hydroxylated monoclinic HfO2(-111), with 2.3 terminal OH and 2.3 bridging OH per nm², O atom (bonded to C, and to Hf of the surface) of intact adsorbed HCOOH, coverage 0.76 per nm² by r²SCAN+rVV10 (remark: at best metastable, as a reacted form is lower) → bond length d(O-C) 1.23 Å, distance from adsorbate O to the bonded surface Hf atom 2.24 Å, height above the topmost non-hydrogen atom of the adsorbate-free surface 0.4 Å
bare Mo(110), O atom (bonded to C, and to 3 Mo of the surface) of intact adsorbed EtCOOH, coverage 0.89 per nm² by r²SCAN+rVV10 → bond length d(O-C) 1.45 Å, minimum adsorbate–substrate bond length d(O–Mo) 2.14 Å, max. O-Mo bond length (adsorbate-substrate) 2.33 Å, height above the topmost non-hydrogen atom of the adsorbate-free surface 1.4 Å
clean C54-TiSi2(001) slab, O atom (bonded to C, and to Si and Ti of the surface) of intact adsorbed CoCp(CO)2, surface concentration Γ = 0.64 nm⁻² by r²SCAN+rVV10 (remark: the thin slab distorts; the surface is metastable, as it has a lower form; at best metastable, as a reacted form is lower; a bond of the surface opens) → bond length d(O-C) 1.49 Å, distance from adsorbate O to the bonded surface Si atom 1.78 Å, distance from adsorbate O to the bonded surface Ti atom 2.16 Å, height above the topmost non-hydrogen atom of the adsorbate-free surface 1.3 Å
bare Cu(111), O atom (bonded to C, and to Cu of the surface; one of 2 alike) of intact adsorbed W(CO)6, coverage 1.14 per nm² by r²SCAN+rVV10 (remark: at best metastable, as a reacted form is lower) → bond length d(O-C) 1.18 Å, distance from adsorbate O to the bonded surface Cu atom 2.38 Å, height above the topmost non-hydrogen atom of the adsorbate-free surface 2.3 Å
dehydrated a-SiO2 surface carrying free OH groups (1.4 per nm²) alongside strained, exposed Si atoms, O atom (bonded to C and Al, and to Si of the surface) of intact adsorbed AlMe2(OiPr), surface concentration Γ = 0.69 nm⁻² by r²SCAN+rVV10 (remark: one small patch, and a learned potential made the glass; the surface is metastable, as it has a lower form; at best metastable, as a reacted form is lower) → bond length d(O-C) 1.50 Å, bond length d(O-Al) 1.88 Å, distance from adsorbate O to the bonded surface Si atom 1.76 Å, height above the topmost non-hydrogen atom of the adsorbate-free surface 0.4 Å
bare CoSi2(111), ending in a Si-Co-Si trilayer, O atom (in C4H10AlO; bonded to C and Al, and to Si of the surface) of reacted AlMe2(OiPr) (split into C4H10AlO (on Co and Si) and CH3 (on Si)), coverage 0.91 per nm² by r²SCAN+rVV10 (remark: other products may be lower) → bond length d(O-C) 1.49 Å, bond length d(O-Al) 1.86 Å, distance from adsorbate O to the bonded surface Si atom 1.79 Å, height above the topmost non-hydrogen atom of the adsorbate-free surface 1.7 Å
Si(100)-(2×1) with every dimer capped by one NH2 and one H, the NH2 groups aligned on one side of the row, O atom (in C5H8O2; bonded to C, and to Si of the surface; accepting an H bond from O) of reacted acetylacetone (enol) (inserted into a surface Si-Si bond), surface concentration Γ = 0.85 nm⁻² by r²SCAN+rVV10 (remark: other products may be lower) → bond length d(O-C) 1.44 Å, distance from adsorbate O to the bonded surface Si atom 1.67 Å, d(H···A) of the H-bond accepted from O 1.78 Å, height above the topmost non-hydrogen atom of the adsorbate-free surface -0.3 Å
hydroxyl-covered (0001) face of alpha-Al2O3 bearing 15.3 bridged OH groups per square nanometre, O atom (in C3H7AlO; bonded to C and Al) of the adsorbed product of the step O-H* + O-AlMe(OiPr)* → (O)2Al(OiPr)* + CH4 (earlier: AlMe2(OiPr) monomer binds at O-H and loses Me as CH4), surface concentration Γ = 0.73 nm⁻² by r²SCAN+rVV10 (remark: the product may have lower forms) → bond length d(O-C) 1.41 Å, bond length d(O-Al) 1.69 Å, height above the topmost non-hydrogen atom of the adsorbate-free surface 2.7 Å
clean Ru(0001), O atom (in C8H8O2Ru; bonded to C, and to Ru of the surface; one of 2 alike) of reacted tricarbonyl(1,3-cyclohexadiene)ruthenium (split into C8H8O2Ru (on Ru) and CO (on Ru)), surface concentration Γ = 0.99 nm⁻² by r²SCAN+rVV10 (remark: other products may be lower) → bond length d(O-C) 1.24 Å, distance from adsorbate O to the bonded surface Ru atom 2.22 Å, height above the topmost non-hydrogen atom of the adsorbate-free surface 2.2 Å
bare bixbyite Y2O3(111), O atom (in C2H3O2; bonded to C, and to Y of the surface) of reacted acetic acid (split into C2H3O2 (on Y) and H (on O)), coverage 0.52 per nm² by r²SCAN+rVV10 (remark: other products may be lower) → bond length d(O-C) 1.25 Å, distance from adsorbate O to the bonded surface Y atom 2.37 Å, height above the topmost non-hydrogen atom of the adsorbate-free surface 1.1 Å
clean amorphous InGaZnO4, O atom (in C5HF6O2; bonded to C, and to In of the surface) of reacted hexafluoroacetylacetone (enol) (split into C5HF6O2 (on In and Zn) and H (on O)), surface concentration Γ = 0.86 nm⁻² by r²SCAN+rVV10 (remark: one small patch, and a learned potential made the glass; other products may be lower) → bond length d(O-C) 1.25 Å, distance from adsorbate O to the bonded surface In atom 2.30 Å, height above the topmost non-hydrogen atom of the adsorbate-free surface 0.0 Å
Ir(111), with a quarter layer of O in fcc hollows (2×2), O atom (in C5MoO5; bonded to C and Mo; one of 2 alike) of reacted Mo(CO)6 (split into C5MoO5 (on Ir and O) and CO (on Ir)), coverage 0.98 per nm² by r²SCAN+rVV10 (remark: other products may be lower) → bond length d(O-C) 1.26 Å, bond length d(O-Mo) 2.11 Å, height above the topmost non-hydrogen atom of the adsorbate-free surface 1.9 Å
gaseous methoxo(methyl)bis(methylcyclopentadienyl)hafnium (Hf(MeCp)2Me(OMe)), O atom (bonded to C and Hf), in the isolated-molecule limit by r²SCAN+rVV10 → bond length d(O-C) 1.39 Å, bond length d(O-Hf) 1.93 Å
clean NiSi(010) (Pnma setting, b the shortest axis), O atom (bonded to C) of intact adsorbed CO2, surface concentration Γ = 0.89 nm⁻² by r²SCAN+rVV10 (remark: the thin slab distorts; the surface is metastable, as it has a lower form) → bond length d(O-C) 1.19 Å, height above the topmost non-hydrogen atom of the adsorbate-free surface 2.7 Å
4H-silicon carbide, interstitial oxygen adjacent to gallium incorporated on the silicon sublattice, 4H polytype, charge state +1, point group Cs by HSE06 at r²SCAN's lattice → d(O–C) at the defect 1.289 Å
NH2/NH-terminated a-Si3N4 (4.3 NH2 nm⁻², 4.3 NH nm⁻²), O atom (in C7H6O; bonded to C, and to Si of the surface) of reacted benzaldehyde (inserted into a surface Si-N bond), surface concentration Γ = 0.86 nm⁻² by r²SCAN+rVV10 (remark: one small patch, and a learned potential made the glass; the surface is metastable, as it has a lower form; other products may be lower) → bond length d(O-C) 1.41 Å, distance from adsorbate O to the bonded surface Si atom 1.67 Å, height above the topmost non-hydrogen atom of the adsorbate-free surface -0.9 Å
hydrogen-passivated Si0.5Ge0.5(100)-2×1 surface (one H on each dimer atom), O atom (in C5H3F6O2; bonded to C, and to Si of the surface; accepting an H bond from O) of reacted hexafluoroacetylacetone (enol) (turned into C5H3F6O2 (with H from the slab, on Si)), surface concentration Γ = 0.82 nm⁻² by r²SCAN+rVV10 (remark: one random arrangement of the alloy; other products may be lower) → bond length d(O-C) 1.42 Å, distance from adsorbate O to the bonded surface Si atom 1.68 Å, d(H···A) of the H-bond accepted from O 1.83 Å, height above the topmost non-hydrogen atom of the adsorbate-free surface 1.5 Å
clean AlN(10-10), O atom (bonded to C, and to Al of the surface) of intact adsorbed acetylacetone (enol), surface concentration Γ = 1.08 nm⁻² by r²SCAN+rVV10 (remark: at best metastable, as a reacted form is lower) → bond length d(O-C) 1.35 Å, distance from adsorbate O to the bonded surface Al atom 1.76 Å, height above the topmost non-hydrogen atom of the adsorbate-free surface 1.8 Å